Computed values

GaTaN2 (space group P63/mmc), interstitial hydrogen atom (H_i) by DFT-r2SCAN -> ΔV_rel(H_i) 48.4 Å^3, change in total magnetic moment of the cell on adding one H atom 0.00 Bohr magnetons
chalcopyrite BeSiN2 (space group I-42d), interstitial H by DFT-r2SCAN (remark: in a cell of 24 atoms) -> ΔV_rel(H_i) 5.2 Å^3
B2AsP (space group Pna21), interstitial hydrogen atom (H_i) by r²SCAN+rVV10 -> ΔV_rel(H_i) 8.3 Å^3, change in total magnetic moment of the cell on adding one H atom 0.99 Bohr magnetons
InAl4N5 (space group I-4), interstitial H by DFT-r2SCAN -> ΔV_rel(H_i) 6.2 Å^3, change in total magnetic moment of the cell on adding one H atom 0.96 Bohr magnetons
ZnInSbTe (space group Pmn21), interstitial hydrogen atom (H_i) by r²SCAN+rVV10 -> ΔV_rel(H_i) 23.0 Å^3
FeSi2 (space group Cmce), interstitial H by DFT-r2SCAN -> ΔV_rel(H_i) 2.4 Å^3, change in total magnetic moment of the cell on adding one H atom 1 Bohr magnetons
LaCeAl2O6 (space group R32), interstitial hydrogen atom (H_i) by r²SCAN+U -> ΔV_rel(H_i) 5.8 Å^3, change in total magnetic moment of the cell on adding one H atom 0.95 Bohr magnetons
rock salt TaC, interstitial hydrogen atom (H_i) by DFT-r2SCAN -> ΔV_rel(H_i) 3.9 Å^3, change in total magnetic moment of the cell on adding one H atom 0.00 Bohr magnetons
CaCeAlO4 (space group I4mm), interstitial hydrogen atom (H_i) by r²SCAN+U -> ΔV_rel(H_i) 0.0 Å^3, change in total magnetic moment of the cell on adding one H atom -1 Bohr magnetons